[RPBE + transition-state theory with r2SCAN vibrations] dizirconium silicide (Zr₂Si) (No. 140), stoichiometric crystal (remark: the same calculation in r2SCAN missed its lab check on diffusion in compounds; a lower path may exist): Arrhenius activation energy at 300 °C of the net-transport (not tracer) diffusivity of Si (in the basal plane) = 5.07 eV, log10 of the net-transport (not tracer) diffusivity of Si in cm²/s at 100 °C (in the basal plane) = -68.0, log10 of the net-transport (not tracer) diffusivity of Si in cm²/s at 300 °C (in the basal plane) = -44.1, log10 of the net-transport (not tracer) diffusivity of Si in cm²/s at 400 °C (in the basal plane) = -37.5
[RPBE + transition-state theory with r2SCAN vibrations] ScSi (Cmcm), 0.2 at.% excess Sc (remark: the same calculation in r2SCAN missed its lab check on diffusion in compounds; a lower path may exist): Arrhenius activation energy at 300 °C of the net-transport (not tracer) diffusivity of Si (along c) = 0.97 eV, log10 of the net-transport (not tracer) diffusivity of Si in cm²/s at 100 °C (along c) = -16.0, log10 of the net-transport (not tracer) diffusivity of Si in cm²/s at 300 °C (along c) = -11.4, log10 of the net-transport (not tracer) diffusivity of Si in cm²/s at 400 °C (along c) = -10.1
[PBEsol + transition-state theory with r2SCAN vibrations] PdSi (Pnma), 0.2 at.% excess Pd (remark: the same calculation in r2SCAN missed its lab check on diffusion in compounds; a lower path may exist): Arrhenius activation energy at 300 °C of the net-transport (not tracer) diffusivity of Si (along c) = 1.40 eV, log10 of the net-transport (not tracer) diffusivity of Si in cm²/s at 100 °C (along c) = -21.8, log10 of the net-transport (not tracer) diffusivity of Si in cm²/s at 300 °C (along c) = -15.2, log10 of the net-transport (not tracer) diffusivity of Si in cm²/s at 400 °C (along c) = -13.4
[RPBE + transition-state theory with r2SCAN vibrations] palladium silicide (Pd₂Si) (No. 189), 0.2 at.% excess Si (remark: the same calculation in r2SCAN missed its lab check on diffusion in compounds; the crystal distorts easily, so it may depend on the cell; a lower path may exist): Arrhenius activation energy at 300 °C of the net-transport (not tracer) diffusivity of Si (along c) = 0.00 eV
[PBEsol + transition-state theory with r2SCAN vibrations] titanium disilicide (TiSi₂) (No. 70), 0.2 at.% excess Ti, with a the shortest axis and c the longest (remark: the same calculation in r2SCAN missed its lab check on diffusion in compounds; leaves out a mechanism that could be faster; a lower path may exist): Arrhenius activation energy at 300 °C of the net-transport (not tracer) diffusivity of Si (along b) = 2.37 eV, log10 of the net-transport (not tracer) diffusivity of Si in cm²/s at 100 °C (along b) = -33.6, log10 of the net-transport (not tracer) diffusivity of Si in cm²/s at 300 °C (along b) = -22.4, log10 of the net-transport (not tracer) diffusivity of Si in cm²/s at 400 °C (along b) = -19.3
[r2SCAN + transition-state theory with r2SCAN vibrations] pentamolybdenum trisilicide (Mo₅Si₃) (No. 140), stoichiometric crystal (remark: this method missed its lab check on diffusion in compounds; a lower path may exist): Arrhenius activation energy at 300 °C of the net-transport (not tracer) diffusivity of Si (along c) = 2.51 eV, log10 of the net-transport (not tracer) diffusivity of Si in cm²/s at 100 °C (along c) = -36.2, log10 of the net-transport (not tracer) diffusivity of Si in cm²/s at 300 °C (along c) = -24.4, log10 of the net-transport (not tracer) diffusivity of Si in cm²/s at 400 °C (along c) = -21.1, prefactor of the net-transport (not tracer) diffusivity of Si (along c) = 0.004 cm²/s, activation volume of the net-transport (not tracer) diffusivity of Si (along c) = 0.86 atomic volumes
[r2SCAN + transition-state theory with r2SCAN vibrations] diplatinum silicide (Pt₂Si) (No. 139), 0.2 at.% excess Pt (remark: this method missed its lab check on diffusion in compounds; a lower path may exist): Arrhenius activation energy at 300 °C of the net-transport (not tracer) diffusivity of Si (in the basal plane) = 2.75 eV, log10 of the net-transport (not tracer) diffusivity of Si in cm²/s at 100 °C (in the basal plane) = -40.2, log10 of the net-transport (not tracer) diffusivity of Si in cm²/s at 300 °C (in the basal plane) = -27.2, log10 of the net-transport (not tracer) diffusivity of Si in cm²/s at 400 °C (in the basal plane) = -23.6, prefactor of the net-transport (not tracer) diffusivity of Si (in the basal plane) = 0.0009 cm²/s, activation volume of the net-transport (not tracer) diffusivity of Si (in the basal plane) = 0.69 atomic volumes